Formula & Case & Method & Remark & C_Q(⁶⁷Zn) [MHz] \\
\hline
a-InGaZnO$_{4}$ (cooling rate 3 K/ps) & Zn atom (bonded to 4 O at 1.90 to 2.08 Å), pristine, quenched model 5 & LAK on r²SCAN geometries & such values missed their lab check; a learned potential made the glass & -19.7 \\